GeSb₂Se₄ (No. 166), pressure: 1 GPa by r²SCAN+rVV10 -> volume 25 Å³ per atom
CsRbH2Cl4 (I422) by r2SCAN -> volume 28 Å³ per atom
intermetallic W₄Nb₃Mo (No. 8), +1.5% biaxial strain parallel to (001) by N12 -> volume 17 Å³ per atom
intermetallic Ti₄TaV₃Mn₂ (No. 38) by r2SCAN -> volume 15 Å³ per atom
Ge5Si (P3m1), +0.8% uniaxial strain along [0001] by r2SCAN -> volume 22 Å³ per atom
Y₂ScInN₄ (yttrium scandium indium nitride) (No. 123), +3% biaxial strain parallel to (001) by r2SCAN -> volume 14 Å³ per atom
CuCd₂As₂O₈ (No. 2) by PBEsol -> volume 14 Å³ per atom
AlIn3NP3 (Cm) by PBEsol -> volume 21 Å³ per atom
TaTiSiC3 (P3m1) by PBEsol -> volume 12 Å³ per atom
intermetallic Mn₂FeSn₃ (No. 65) by HSE12s (remark: doubtful) -> volume 22 Å³ per atom
CuHg₂InTeS₃ (No. 1) by HISS+SOC -> volume 25 Å³ per atom
CuSi (copper silicide) (No. 71) by MS-PBEl -> volume 14 Å³ per atom